Computed values

Task: estimate the PBE result for orthorhombic Co7 Fe1 (Fmmm, #69) ((010) biaxial strain, ε = -3%).
Answer: longest Fe–X distance (X = first-shell neighbor) 2.513 Å and out-of-plane strain normal to (010) 3.666 %